Calculated properties

Ru(PF3)5/O2 thermal ALD process for Ru on Ru(0001), doses: 10 Pa for 2 s then 100 Pa for 10 s, with 5 s purges / a mean-field microkinetic model on optB88-vdW//rev-vdW-DF2 (worse than guessing on published processes) (remark: this model missed its lab check; no growth of Ru, with solid RuO2 favoured; that may be false, as this functional puts deposition too far uphill) / net areal density of Ru atoms added per cycle at 200 °C 0.028 atoms/nm²
thermal ALD of RuSi on Ru/Si-terminated CsCl-type RuSi(110) from Ru(acac)3, then SiCl4, then H2, doses: 10 Pa for 2 s then 100 Pa for 10 s then 100 Pa for 10 s, with 5 s purges, acac: acetylacetonate / a mean-field microkinetic model on rev-vdW-DF2 (worse than guessing on published processes) (remark: this model missed its lab check; the model has no sink for the precursor's carbon, so any that stays limits growth; some by-products' volatility is assumed; saturation is unsure, as dense layers rebuild the surface; no growth of RuSi, with solid SiO2 favoured; that may be false, as this functional puts deposition too far uphill) / net areal density of Ru atoms added per cycle at 200 °C 0.0080 atoms/nm² / net areal density of Si atoms added per cycle at 200 °C 0.012 atoms/nm²